r2SCAN+rVV10 predicts that a T-phase (P42/nmc) ZrO2 (001) film with 6 layers of metal ions and vacuum on both sides (Miller indices referred to a 3.6 × 3.6 × 5.2 Å cell, 1 NH3 adsorbed per 26 Å² surface cell on each side) (remark: not checked against measurements; the film left that phase as it relaxed, and what it became depends on the search) has an effective coordination number (ECoN) of cation layer 1, counted from the surface (average of the two surfaces) of 5.3, an effective coordination number (ECoN) of cation layer 2, counted from the surface (average of the two surfaces) of 6.3 and an effective coordination number (ECoN) of cation layer 3, counted from the surface (average of the two surfaces) of 6.5.